## amorphous HfO2 surface with 6.7 OH groups per nm², band of the symmetric Hf-O stretch of OH bonded to two Hf (2 modes per cell) at the reacting site after the step O-H* + HfCl4 → O-HfCl3* + HCl, slab model with a cell area of 1.2 nm²
PBEsol results
remark: such values missed their lab check in r2SCAN+rVV10; one small patch, and a learned potential made the glass; the product may have lower forms; less sure, as it couples to atoms that were held
intensity-weighted ⟨ν̃_harm⟩: 450 cm^-1

## cubic Y2O3 in Ia-3, vacancy of O next to interstitial H, charge +1, C1 symmetry, local vibrational mode: the 2nd highest of 3
PBEsol at r²SCAN's lattice results
remark: the H fills the vacancy
harm. freq.: 833 cm^-1

## NH2/NH-terminated amorphous Si3N4 (4.3 NH2/nm², 4.3 NH/nm²), band of the antisymmetric Si-C stretch of CH3 bonded to Si (mixed with the antisymmetric Si-N stretch of N bonded to three Si; the higher in wavenumber of 2 such; one mode per cell) at the reacting site after the step N-H* + SiMe3(NMe2) → N-SiMe3* + HNMe2, slab model with a cell area of 1.2 nm²
rev-vdW-DF2 results
remark: such values missed their lab check in r2SCAN+rVV10; one small patch, and a learned potential made the glass; the product may have lower forms; less sure, as it couples to atoms that were held
harm. freq.: 703 cm^-1

## hydroxylated (0001) surface of α-Al2O3 at a bridging OH coverage of 15.3 nm⁻², band of the O-H stretch of hydrogen-bonded OH bonded to two Al (one mode per cell) at the reacting site after the step Ru(dmbd)(CO)3 → Ru(dmbd)(CO)2* + CO (dmbd = 2,3-dimethylbutadiene), slab model with a cell area of 1.4 nm²
r²SCAN+rVV10 results
remark: such values missed their lab check in r2SCAN+rVV10; the product may have lower forms
harm. freq.: 3668 cm^-1
harmonic wavenumber ν̃ of the deuterated analogue (D instead of H): 2671 cm^-1

## SiO2(101) (α-cristobalite, 4.9 single silanols/nm²), gain peak (mostly the O-H stretch of weakly hydrogen-bonded OH bonded to Si; the highest in wavenumber of 3 such) in the infrared difference spectrum (after less before, reacting groups only, field normal to the surface, 20 cm-1 line width) of the step O-MoOCl3* + H → O-MoOCl2* + HCl (earlier: MoOCl4 binds at O-H and loses Cl as HCl), slab model with a cell area of 1.6 nm²
r²SCAN+rVV10 results
remark: such values missed their lab check in r2SCAN+rVV10; the product may have lower forms
harm. freq.: 3768 cm^-1

## bare Ru(0001), band of the skeletal bend at N bonded to two C and two Ru (mixed with the skeletal bend at Ru bonded to N and 9 Ru; the 3rd highest in wavenumber of 3 such; one mode per cell) at the reacting site before the step NMe2* → MeN=CH2* + H* (earlier: NMe2 is adsorbed alone), 1.0 nm² cell
rev-vdW-DF2 results
remark: such values missed their lab check in r2SCAN+rVV10
harm. freq.: 293 cm^-1

## otherwise H-covered Ge(110), band of the Ge-H stretch of GeH bonded to three Ge (2 modes per cell) beside the reacting site before the step BH3(g) → BH2* + H* (at two bonded surface atoms (bare Ge and bare Ge)), 1.4 nm² cell
r²SCAN+rVV10 results
intensity-weighted ⟨ν̃_harm⟩: 2034 cm^-1
fundamental frequency in the Morse oscillator model: 1953 cm^-1
harmonic wavenumber ν̃ of the deuterated analogue (D instead of H): 1448 cm^-1

## clean Mo(110) surface, band of the symmetric C-H stretch of CH2 bonded to C and three Mo (one mode per cell) at the reacting site before the step Et* + H* → C2H6 (earlier: C2H6 dissociates at a bond to H), slab model with a cell area of 1.1 nm²
rev-vdW-DF2 results
remark: such values missed their lab check in r2SCAN+rVV10
harm. freq.: 2585 cm^-1

## Si(111), with one OH on each top Si atom, gain peak (mostly the O-H stretch of OH bonded to Si) in the infrared difference spectrum (after less before, reacting groups only, field normal to the surface, 20 cm-1 line width) of the step O-H* + HfCl4 → O-HfCl3* + HCl, 1.2 nm² cell
r²SCAN+rVV10 results
remark: an idealized termination; the product may have lower forms
harm. freq.: 3787 cm^-1

## 4H-silicon carbide in No. 186, defect pair of a silicon-on-carbon antisite defect and a silicon-on-carbon antisite defect (Si_C–Si_C), 4H polytype, charge 0, Cs symmetry, local vibrational mode: the 2nd highest of 5, mainly a stretch of Si-Si, in a phonon gap
PBEsol at r²SCAN's lattice results
remark: its lab check passed, but had no case like this
harm. freq.: 659 cm^-1

## clean Cu(111) surface, band of the C-O stretch of CO bonded to Mo (the higher in wavenumber of 2 such; one mode per cell) at the reacting site after the step Mo(CO)6 → Mo(CO)5* + CO*, slab model with a cell area of 0.9 nm²
PBEsol results
remark: such values missed their lab check in r2SCAN+rVV10; the product may have lower forms
harm. freq.: 2070 cm^-1

## α-quartz GeO2 in P3121, P on Ge's site next to Y on Ge's site, charge 0, C1 symmetry, local vibrational mode: the 9th highest of 9, in a phonon gap
r2SCAN results
remark: its lab check passed, but had no case like this
harm. freq.: 369 cm^-1

## clean hexagonal La2O3(0001), band of the rock of CH3 bonded to N (mixed with the N-C stretch of CH3 bonded to N; the highest in wavenumber of 4 such; one mode per cell) at the reacting site after the step SiMe3(NMe2) → SiMe3* + NMe2*, slab model with a cell area of 1.2 nm²
PBEsol results
remark: such values missed their lab check in r2SCAN+rVV10; the product may have lower forms
harm. freq.: 1138 cm^-1

## amorphous InGaZnO4 with 6.9 OH per nm², band of the bend of OH bonded to Ga (the lower in wavenumber of 2 such; one mode per cell) at the reacting site before the step O-H* + WF6 → O-WF5* + HF, 1.2 nm² cell
PBEsol results
remark: such values missed their lab check in r2SCAN+rVV10; one small patch, and a learned potential made the glass
harm. freq.: 813 cm^-1

## zinc-blende ZnS, defect pair of hydrogen in an interstitial position and hydrogen in an interstitial position (H_i–H_i), charge 0, D2d symmetry, local vibrational mode: the highest of 4, mainly a stretch of H-H
r2SCAN results
harm. freq.: 4262 cm^-1
ω_harm (64-site cell, 1 k-point): 4284 cm^-1
harmonic frequency with both H atoms of the defect replaced by D: 3015 cm^-1

## wurtzite GaN in P63mc, B on Ga's site next to Be on Ga's site, charge 0, Cs symmetry, local vibrational mode: the 2nd highest of 11, shared by the defect's Be and B
RPBE at r²SCAN's lattice results
harm. freq.: 794 cm^-1